Calculated properties

Task: estimate the DFT-PBEsol result for Na₂AgPS₄ (I4̄).
Answer: formation enthalpy -0.66 eV/atom

Task: estimate the DFT-r2SCAN result for Nb₆GaPb (Pm3̄).
Answer: formation enthalpy -0.08 eV/atom

Q: What does MACE-MPA-0 (machine-learned potential) give for Fe₄CoSn₂ (R3̄m)?
A: The formation enthalpy is 0.06 eV/atom.

Task: estimate the r2SCAN+rVV10 result for ordered Sn₀.₇₅Si₀.₂₅ (Pmma) (remark: doubtful: it includes the strain energy of another functional's geometry).
Answer: formation enthalpy 0.11 eV/atom

Q: What does PET-OMat-S (machine-learned potential) give for Co2Ag3Al3 (P4/mmm)?
A: The formation enthalpy is -0.08 eV/atom.

Task: estimate the PET-OMat-S (machine-learned potential) result for Y₂Cr₂B₃ (C2/m).
Answer: formation enthalpy -0.12 eV/atom

Q: What does DFT-PBEsol give for Rb₂ZnPo₂ (Ibam)?
A: The formation enthalpy is -0.68 eV/atom.

Q: What does vdW-DF2 give for P₂Te₃ (C2/m)?
A: The formation enthalpy is 0.25 eV/atom.

Task: estimate the DFT-r2SCAN result for InGaB₅Sb₇ (R3m).
Answer: formation enthalpy 0.34 eV/atom

Q: What does r2SCAN+rVV10+SOC give for PSnF₇ (P1̄)?
A: The formation enthalpy is -2.73 eV/atom.

Task: estimate the DFT (LDA) result for LaCuSeSO₈ (P3m1) (remark: doubtful: it includes the strain energy of another functional's geometry).
Answer: formation enthalpy -1.78 eV/atom

Task: estimate the DFT-HSE06 result for ScIn₃S₆ (R32) (R32-ordered, unlike-pair fraction 50%).
Answer: formation enthalpy -0.98 eV/atom